DFT results

HSE06 predicts that F on O's site next to Nb on Zr's site in monoclinic ZrO2 (P21/c) (charge 0, spin 1, on the O site with 3 Zr at a mean 2.09 Å, about C1 symmetry, nucleus: O with 3 Zr at 2.14 to 2.24 Å and 1 Nb at 2.18 Å, 2.18 Å from the atom with the most spin) has a ¹⁷O isotropic hyperfine coupling constant of 2.34 MHz, an electron–nuclear dipolar coupling constant T for ¹⁷O (A∥ = A_iso + 2T) of 1.53 MHz, an eQV_zz/h at the ¹⁷O nucleus of -1.41 MHz, an electric field gradient asymmetry parameter of 0.38, an atomic spin population (Voronoi partitioning) of 0.057 electrons and a N_s↑ − N_s↓ in the atom's PAW sphere of -0.001 electrons.